With B3LYP-D4/C-PCM with no outer waters, we obtain for aqueous [RuO(C3H2O4)(H2O)3] (octahedral, triplet, ligand bound by 2 carboxyl O; ligand, in any protonation state: malonate) a bond length from Ru to the ligand's carboxyl O of 2.005 Å, a bond length from Ru to oxo of 1.746 Å, a shortest bond length from Ru to water of 2.122 Å and a longest bond length from Ru to water of 2.230 Å.